Calculated properties

Crystal; System; Theory; Remark; ΔE relative to the polar Pca2_1 phase [meV per formula unit]
antipolar orthorhombic (Pbca) HfO2 with B on 12.5% of the cation sites and compensating vacancies on 3.12% of the O sites; stress-free, one quasi-random Hf28B4O62 cell; DFT-PBEsol; not checked against measurements; -8.3
t-Hf₀.₅Zr₀.₅O₂ (space group P42/nmc) co-doped with 3.12% Y and 3.12% Gd on cation sites plus 1.56% compensating V_O per O site; stress-free, one quasi-random Hf15Zr15YGdO63 cell; DFT (LDA); the same calculation in r2SCAN+rVV10 missed its lab check; 2.1
antipolar Pbca ZrO₂ with a cation-site Sn fraction of 6.25% and an uncompensated O-site vacancy fraction of 1.56%; stress-free, one quasi-random Zr30Sn2O63 cell; DFT-r2SCAN; not checked against measurements; -3.1
t-phase Hf₀.₅Zr₀.₅O₂ (P42/nmc) with 6.25% Pb (cation-site basis) and 3.12% compensating O vacancies (O-site basis); stress-free, one quasi-random Hf15Zr15Pb2O62 cell; DFT-PBEsol; "the same calculation in r2SCAN+rVV10 missed its lab check; the tetragonal cell is distorted, and is tetragonal only on average"; 5.7
tetragonal (P42/nmc) ZrO2 with Ce on 9.38% of the cation sites; stress-free, one quasi-random Zr29Ce3O64 cell; DFT-r2SCAN; the same calculation in r2SCAN+rVV10 missed its lab check; 13.7
Hf₀.₅Zr₀.₅O₂:Dy (18.8 cat%) in the monoclinic P21/c phase with compensating V_O on 4.69% of sites; stress-free, one quasi-random Hf13Zr13Dy6O61 cell; HSE06 on r2SCAN+rVV10 geometries; "not checked against measurements; the polar phase is strongly distorted; a more distorted form of the stress-free polar phase is lower"; -33.5
scandium-doped ZrO₂, antipolar orthorhombic phase (Pbca), 18.8% of cation sites doped, 4.69% of oxygen sites vacant as compensation; stress-free, one quasi-random Zr26Sc6O61 cell; DFT-PBEsol; "not checked against measurements; a more distorted form of the stress-free polar phase is lower"; -22.8
tellurium-doped Hf₀.₅Zr₀.₅O₂, antipolar orthorhombic phase (Pbca), dopant concentration 3.12% of cation sites; stress-free, one quasi-random Zr16Hf15TeO64 cell; HSE06 on r2SCAN+rVV10 geometries; not checked against measurements; -5.8